Q: What does r²SCANh give for Cu8OsSi3Se12 (P1, triclinic)?
A: The computed E_gap is 0.73 eV.

Q: What does r²SCAN+rVV10 give for MnIn16GeAs6Se36 (P1) (remark: the magnetic order is undecided)?
A: The largest site-resolved magnetic moment is 4.35 μ_B, the saturation magnetisation μ_0M_s is 0.04 T and the energy gain of the FM state over the most stable alternative spin configuration is -1 meV per magnetic atom.